- TlYbZnCl7 (P-1): DFT-r2SCAN calculated band gap 0.2 eV
- Bi₂Cu₂Se₅ (R-3m, no. 166): r2SCAN+rVV10 calculated band gap 0.0 eV
- BaZn₄O₅ (Pmn2₁, no. 31): DFT-r2SCAN calculated band gap 1.1 eV
- CsBiMoSe₅ (Pmna, no. 53): DFT-r2SCAN calculated band gap 1.4 eV
- Mn₂VI₆ (Pnnm, no. 58): r2SCAN+U+rVV10 calculated band gap 2.4 eV
- TlSr₄Hf₁₂TaO₃₂ (P-1, no. 2): DFT-HSE06 calculated band gap 5.2 eV
- Li₂AuF₆ (P4₂/mnm, no. 136): DFT-HSE06 calculated band gap 2.6 eV
- Y₂RuO₄F (I4/m, no. 87): DFT-r2SCAN calculated band gap 0.0 eV
- CaBi₂SiO₆ (Cmc2₁, no. 36): r2SCAN+rVV10 calculated band gap 3.1 eV
- MnInO(AsO₄) (P1, no. 1): r2SCAN+U+rVV10 calculated band gap 0.9 eV
- BiMoSbSe5 (P1): r2SCAN+rVV10 calculated band gap 0.6 eV
- Ag₂TiSnO₆ (Cmmm, no. 65): r2SCAN+rVV10 calculated band gap 0.0 eV
- Cu₂Zn₃S₄ (Cmm2, no. 35): r2SCAN+rVV10 calculated band gap 0.4 eV
- MgTaN2 (P63/mmc): DFT-r2SCAN calculated band gap 0.0 eV
- SrV₃NSe₄ (C2/m, no. 12): r2SCAN+rVV10 calculated band gap 0.2 eV
- CuGa₂Si₂N₅ (C2, no. 5): DFT-r2SCAN calculated band gap 1.5 eV